First-principles data

r²SCAN run on wurtzite-stannite copper zinc germanium sulfide in #31 finished: crystallographic density Dx = 4.40 g/cc, energy relative to competing phases = 6 meV per atom, cohesive energy = 3.67 eV atom⁻¹; vs measured: density 4.37 g/cm³ (orthorhombic)
r²SCAN run on Mn9Co8Al18Ge in #12 finished: crystallographic density Dx = 5.51 g/cc, energy relative to competing phases = 63 meV per atom, cohesive energy = 4.11 eV atom⁻¹, electronic density of states at the Fermi level N(EF) = 0.36 per eV per atom
r2SCAN+rVV10 run on AgZn2O(BO3) in #1 finished: volume = 14 Å³/atom
r²SCAN run on Th4AlGe in #97 finished: total magnetic moment per atom = 0.0 μB per atom
r²SCAN run on rubidium cadmium bromide in #62 finished: volume = 32 Å³/atom
r²SCAN run on Ti3O(11-22) surface in #163 finished: γ_surf = 2.0 J/m²
r²SCAN run on Ca2CdP2 in #36, elements: metals finished: minimum swap energy ΔE_swap over pairs of unlike atoms = 1.85 eV
r2SCAN+rVV10 run on LaGaBiSb in #20 finished: total magnetic moment per atom = 0.0 μB per atom
HSE06 run on MgHgSe2 in #31 finished: theoretical Eg^dir = 1.32 eV
r²SCAN run on Ta2V2C3 in #12, species: O2 finished: exothermicity of the O2 uptake reaction = 8.31 eV per molecule, first-step O2 uptake by mass = 1.4 %
r²SCAN run on monoclinic wolframite scandium niobate(11-1) surface finished: Ead (intact H2, r2SCAN) = -0.18 eV
TASK run on SrLuCuS3 in Cmcm finished: excess of the minimum direct energy gap over Eg (DFT, TASK functional) = 0.16 eV